Q: What does r2SCAN meta-GGA give for tetragonal HfTiPdCu (No. 99)?
A: The optical absorption per unit volume of a small spherical particle in water between 400 and 700 nm is 14 μm²/μm³ and the optical absorption per unit volume of a small spherical particle in water between 700 and 1350 nm is 4.7 μm²/μm³.

Task: estimate the r2SCAN meta-GGA result for tetragonal YNi2Sn2 (No. 139).
Answer: optical absorption per unit volume of a small spherical particle in water between 400 and 700 nm 17 μm²/μm³ and optical absorption per unit volume of a small spherical particle in water between 700 and 1350 nm 11 μm²/μm³

Q: What does r2SCAN meta-GGA give for tetragonal Mn3ZnGa2 (No. 123)?
A: The optical absorption per unit volume of a small spherical particle in water between 400 and 700 nm is 14 μm²/μm³ and the optical absorption per unit volume of a small spherical particle in water between 700 and 1350 nm is 5.6 μm²/μm³.

Q: What does r2SCAN meta-GGA give for tetragonal Ti4PdZn5 (No. 123)?
A: The optical absorption per unit volume of a small spherical particle in water between 400 and 700 nm is 17 μm²/μm³ and the optical absorption per unit volume of a small spherical particle in water between 700 and 1350 nm is 4.5 μm²/μm³.

Q: What does r2SCAN meta-GGA give for tetragonal BaNi2As4 (No. 139)?
A: The optical absorption per unit volume of a small spherical particle in water between 400 and 700 nm is 18 μm²/μm³ and the optical absorption per unit volume of a small spherical particle in water between 700 and 1350 nm is 5.2 μm²/μm³.

Q: What does r2SCAN meta-GGA give for hexagonal Mg3Cu4Ge2 (No. 189)?
A: The optical absorption per unit volume of a small spherical particle in water between 400 and 700 nm is 17 μm²/μm³ and the optical absorption per unit volume of a small spherical particle in water between 700 and 1350 nm is 4.7 μm²/μm³.

Task: estimate the r2SCAN meta-GGA result for hexagonal LaCuAgZn3 (No. 187).
Answer: optical absorption per unit volume of a small spherical particle in water between 400 and 700 nm 25 μm²/μm³ and optical absorption per unit volume of a small spherical particle in water between 700 and 1350 nm 4.8 μm²/μm³

Task: estimate the r2SCAN meta-GGA result for trigonal Y3Zn2Al (No. 164).
Answer: optical absorption per unit volume of a small spherical particle in water between 400 and 700 nm 14 μm²/μm³ and optical absorption per unit volume of a small spherical particle in water between 700 and 1350 nm 4.3 μm²/μm³

Task: estimate the r2SCAN meta-GGA result for tetragonal In12Sn3Bi (No. 123).
Answer: optical absorption per unit volume of a small spherical particle in water between 400 and 700 nm 5.0 μm²/μm³ and optical absorption per unit volume of a small spherical particle in water between 700 and 1350 nm 1.5 μm²/μm³

Q: What does r2SCAN meta-GGA give for orthorhombic CoPt (No. 51)?
A: The optical absorption per unit volume of a small spherical particle in water between 400 and 700 nm is 12 μm²/μm³ and the optical absorption per unit volume of a small spherical particle in water between 700 and 1350 nm is 3.5 μm²/μm³.

Q: What does r2SCAN meta-GGA give for AcRePO (P4/nmm)?
A: The optical absorption per unit volume of a small spherical particle in water between 400 and 700 nm is 15 μm²/μm³ and the optical absorption per unit volume of a small spherical particle in water between 700 and 1350 nm is 8.7 μm²/μm³.

Q: What does r2SCAN meta-GGA give for rhombohedral MgAl3Ge3 (No. 148)?
A: The optical absorption per unit volume of a small spherical particle in water between 400 and 700 nm is 5.6 μm²/μm³ and the optical absorption per unit volume of a small spherical particle in water between 700 and 1350 nm is 7.1 μm²/μm³.

Q: What does r2SCAN+rVV10 give for monoclinic Nb2PdS6 (No. 12)?
A: The optical absorption per unit volume of a small spherical particle in water between 400 and 700 nm is 7.6 μm²/μm³ and the optical absorption per unit volume of a small spherical particle in water between 700 and 1350 nm is 3.8 μm²/μm³.

Q: What does r2SCAN meta-GGA give for YMg4Ag2 (Cmmm)?
A: The optical absorption per unit volume of a small spherical particle in water between 400 and 700 nm is 16 μm²/μm³ and the optical absorption per unit volume of a small spherical particle in water between 700 and 1350 nm is 4.4 μm²/μm³.

Task: estimate the r2SCAN meta-GGA result for CaAu6Zn (P4/mmm).
Answer: optical absorption per unit volume of a small spherical particle in water between 400 and 700 nm 27 μm²/μm³ and optical absorption per unit volume of a small spherical particle in water between 700 and 1350 nm 3.9 μm²/μm³

Task: estimate the r2SCAN meta-GGA result for tetragonal ScNiRuP2 (No. 119).
Answer: optical absorption per unit volume of a small spherical particle in water between 400 and 700 nm 16 μm²/μm³ and optical absorption per unit volume of a small spherical particle in water between 700 and 1350 nm 4.9 μm²/μm³